| Crystal | System | Theory | Remark | Height above the adsorbate-free surface's top heavy atom [Å] |
|---|---|---|---|---|
| amorphous HfO2 with 6.7 F per nm² | F atom (bonded to Cl; F-Cl 1.65 Å) of intact adsorbed ClF3, coverage 0.84 per nm² | r2SCAN+rVV10 | one small patch, and a learned potential made the glass; the surface is metastable, as it has a lower form; partly dissociated, with a bond stretched by over 18%; at best metastable, as a reacted form is lower | -0.1 |